Simulation summary

Q: What does r²SCAN give for Th3Fe4Si4 (I4/mmm)?
A: The formation energy is -0.51 eV/atom.

Task: estimate the r²SCAN+rVV10 result for BaTaO2F3 (P4/nmm).
Answer: volume 13.7 Å³/atom

Task: estimate the r²SCAN result for Na2PdC2 (Immm).
Answer: formation energy 0.03 eV/atom

Task: estimate the r²SCAN result for ε-Ti2N (P42/mnm).
Answer: density 4.95 g/cm³, energy above competing phases -59 meV/atom, cohesive energy 6.18 eV/atom and states at Fermi level 0.45 per eV per atom
In experiments on Ti2N (P42/mnm), the density is 4.91 g/cm³ (X-ray density).